Compound, Symmetry, Theory, Remark, Mixing energy relative to Sb and Ge in the R-3m structure [meV per atom]
GeSb3, R-3m, HSE06, doubtful, 35.51
cubic Ge5Sb3, "Pm-3m, cubic", PBEsol, doubtful: the cell and its end members may not have kept one structure, 28.35
Ge7Sb, R3m, r²SCAN, doubtful: the cell and its end members may not have kept one structure, 54.65